First-principles data

baddeleyite-type hafnium(IV) oxide, defect pair of a H interstitial defect and an O monovacancy (Hᵢ–V_{O}), charge -1, at a 4-fold site of O, C1 symmetry, local vibrational mode: the 2nd highest of 3 by r²SCAN => fractional contribution of the defect's hydrogen atom to the kinetic energy of the mode 0.94, mode kinetic energy fraction on O at 2.22 Å from the defect's H 0.04